Compound	Case	Theory	Remark	net atomic charge on Ne (Bader) [e]	Δr_max of the host atoms [angstrom]	Strain energy E_strain of the host glass [eV]
non-crystalline TiSi2O6	one Ne atom, at one cell's bottleneck, in a ring of 3 Ti, 4 Si and 7 O atoms, centred 2.04 Å from the nearest atom of the undisturbed glass, closest contact Ne to O 2.32 Å, at the transition state	r2SCAN+rVV10	a learned potential made the glass	-0.03	0.32	0.16
non-crystalline La2Si2O7	one Ne atom, at one cell's lowest site, centred 2.6 Å from the nearest atom of the undisturbed glass, closest contact Ne to O 2.61 Å, at rest	r2SCAN+rVV10	a learned potential made the glass; bonds of the glass change; counted from a lower form of the glass; a structure isn't fully relaxed	-0.04	1.54	0.04
non-crystalline Sc2O3	one Ne atom, at one cell's bottleneck, in a ring of 4 Sc and 4 O atoms, centred 1.92 Å from the nearest atom of the undisturbed glass, closest contact Ne to O 2.16 Å, at the transition state	r2SCAN+rVV10	a learned potential made the glass	-0.07	0.35	0.62
non-crystalline Y2Si2O7	one Ne atom, at one cell's bottleneck, in a ring of 2 Y, 2 Si and 4 O atoms, centred 1.51 Å from the nearest atom of the undisturbed glass, closest contact Ne to O 2.22 Å, at the transition state	r2SCAN+rVV10	a learned potential made the glass; bonds of the glass change	-0.06	0.73	0.90